crystal  symmetry  system  theory  remark  E_surf [J m⁻²]
Mn-Zn compound MnZn  Pm-3m, #221  (110) surface, 6.2 Å thick film  PBEsol  -  1.86
LaMnRuSi2  I-4m2  (100) surface, 8.1 Å film  WC  doubtful: it includes the strain energy of another functional's geometry  2.07